Computed values

| crystal | case | method | remark | result |
|---|---|---|---|---|
| the gas-phase reaction ReF6 + H2O → ReF5(OH) + HF | - | CCSD(T)//PBE0-D3(BJ) | not checked against measurements; spin-orbit coupling is treated only roughly | molar enthalpy of reaction, Δ_rH_m, at 298 K -9.2 kJ/mol |
| gas-phase reaction Pt(CH3)3Cp → Pt(CH3)2 + cyclo[CH(CH3)CHCHCHCH] | - | ωB97M-V//PBE0-D3(BJ) | not checked against measurements | 298 K enthalpy of reaction 144.0 kJ/mol |
| gas-phase reaction Al(N(CH3)2)2(acac) → Al(CH3C(O)CHC(CH2)O)(N(CH3)2) + HN(CH3)2 | acac: acetylacetonate | rev-vdW-DF2//PBE0-D3(BJ) | not checked against measurements | 298 K enthalpy of reaction 175.0 kJ/mol |
| the gas-phase reaction Co(MeCp)(cod) + NH3 → Co(NH2)(cod) + MeCpH | cod: 1,5-cyclooctadiene | PBE0-D3(BJ) | not checked against measurements; a ground state's spin is unsure | molar enthalpy of reaction, Δ_rH_m, at 298 K 156.2 kJ/mol; molar reaction entropy Δ_rS_m at 298 K and 1 bar 83 J/(mol K) |
| gas-phase reaction Al(CH3CH(CH2)CH3)2Cp → Al(CH3CH(CH2)CH3)(CH3)Cp + CH3CHCH2 | - | RPBE//PBE0-D3(BJ) | not checked against measurements | 298 K enthalpy of reaction 34.3 kJ/mol |
| gas-phase reaction Al(tBu)3 + H2O → Al(tBu)2(OH) + isobutane | - | PBE0-D3(BJ) | not checked against measurements | molar enthalpy of reaction, Δ_rH_m, at 298 K -165.1 kJ/mol; molar reaction entropy Δ_rS_m at 298 K and 1 bar 40 J/(mol K) |
| gas-phase reaction Ba(OiPr)2 → Ba(OH)(OiPr) + propene | - | CCSD(T)//PBE0-D3(BJ) | not checked against measurements | molar enthalpy of reaction, Δ_rH_m, at 298 K 60.0 kJ/mol |
| gas-phase ligand exchange Si(CH3)3(N(CH3)2) + Al(CH3)3 → Si(CH3)4 + Al(N(CH3)2)(CH3)2 | - | r²SCAN-D4//ωB97X-D3(BJ) | not checked against measurements | H(products) − H(reactants) at 298 K -45.4 kJ/mol |
| gas-phase reaction SiF3CH3 → CH3 + SiF3 | - | r²SCAN+rVV10//PBE0-D3(BJ) | - | 298 K enthalpy of reaction 399.3 kJ/mol |
| exchange reaction AlCl₃(g) + AlH₃(g) → AlHCl₂(g) + AlH₂Cl(g) | - | PW6B95-D3(BJ)//ωB97X-D3(BJ) | not checked against measurements | H(products) − H(reactants) at 298 K -18.9 kJ/mol |
| gas-phase reaction TaBr4 → TaBr3 + Br | - | r²SCAN-D4//PBE0-D3(BJ) | not checked against measurements; a ground state's spin is unsure | 298 K enthalpy of reaction 376.5 kJ/mol |
| gas-phase reaction Al(N(CH3)2)(CH3)2 → AlH(CH3)2 + CH3NCH2 | - | ωB97M(2)//PBE0-D3(BJ) | the same calculation in ωB97M-V missed its lab check | 298 K enthalpy of reaction 188.3 kJ/mol |
| gas-phase protolysis Ru(C2H5)Cp(CO)2 + HI → RuCpI(CO)2 + C2H6 | - | PW6B95-D3(BJ)//ωB97X-D3(BJ) | the same calculation in ωB97M-V missed its lab check on transition metals' reaction enthalpies | H(products) − H(reactants) at 298 K -149.9 kJ/mol |
| the gas-phase reaction SiH3OCH(CH2N(CH3)2)(CH3) → CH3N(CH3)CH2C(CH3)O + SiH4 | - | r²SCAN+rVV10//PBE0-D3(BJ) | not checked against measurements | 298 K enthalpy of reaction 148.5 kJ/mol |
| the gas-phase ligand exchange Al(CH3CH(CH3)O)(CH3)2 + BH3 → AlH(CH3)2 + BH2OCH(CH3)2 | - | r²SCAN-D4//ωB97X-D3(BJ) | not checked against measurements | H(products) − H(reactants) at 298 K -14.8 kJ/mol |
| gas-phase reaction PH2(OEt) → PH3 + MeCHO | - | ωB97M(2)//PBE0-D3(BJ) | not checked against measurements | molar enthalpy of reaction, Δ_rH_m, at 298 K 59.9 kJ/mol |
| the gas-phase reaction Al(CH3CH(CH2)CH3)2(dmap) → Al(dmap) + CH3CH(CH3)CH2CH2CH(CH3)CH3 | dmap: 1-dimethylamino-2-propoxide | ωB97M-V//PBE0-D3(BJ) | not checked against measurements | 298 K enthalpy of reaction 143.7 kJ/mol |
| gas-phase reaction BiH2(iBu) → BiH3 + Me2C=CH2 | - | ωB97M(2)//PBE0-D3(BJ) | not checked against measurements | molar enthalpy of reaction, Δ_rH_m, at 298 K 82.9 kJ/mol |
| gas-phase reaction BH2(OiPr) → BH + iPrOH | - | ωB97M-V//PBE0-D3(BJ) | not checked against measurements | molar enthalpy of reaction, Δ_rH_m, at 298 K 500.6 kJ/mol; Gibbs free energy change of the reaction at 298 K and 1 bar 456 kJ/mol; Gibbs free energy change of the reaction at 500 K and 1 bar 424 kJ/mol; Gibbs free energy change of the reaction at 700 K and 1 bar 392 kJ/mol |
| the gas-phase ligand exchange MoO2Cl2 + AlH3 → MoH(O)2Cl + AlH2Cl | - | PW6B95-D3(BJ)//ωB97X-D3(BJ) | not checked against measurements | H(products) − H(reactants) at 298 K -33.3 kJ/mol |
| homogeneous gas-phase protolytic reaction between NbI₅ and HCl producing NbClI₄ and HI | - | PBE0-D3(BJ)//ωB97X-D3(BJ) | the same calculation in ωB97M-V missed its lab check on transition metals' reaction enthalpies | H(products) − H(reactants) at 298 K -4.5 kJ/mol |
| gas-phase reaction ZrCpCl3 → ZrCl3 + Cp | - | RPBE//PBE0-D3(BJ) | not checked against measurements | 298 K enthalpy of reaction 340.9 kJ/mol |
| the gas-phase ligand exchange Mo(CH2CHCH2)Cp(CO)2 + SiH2Cl2 → MoCpCl(CO)2 + SiH2ClCH2CHCH2 | - | r²SCAN-D4//ωB97X-D3(BJ) | not checked against measurements | H(products) − H(reactants) at 298 K 105.5 kJ/mol |
| exchange reaction Al(CH₃)₂Cl(g) + BH₃(g) → AlH(CH₃)₂(g) + BH₂Cl(g) | - | CCSD(T)//ωB97X-D3(BJ) | not checked against measurements | H(products) − H(reactants) at 298 K 75.2 kJ/mol |